Simulation summary

We ran r2SCAN on SrCa₃Ag₂Pd₂ [No. 115] and found that its density of states N(E) averaged over approximately E_F ± 0.4 eV is 0.463 states/eV per atom.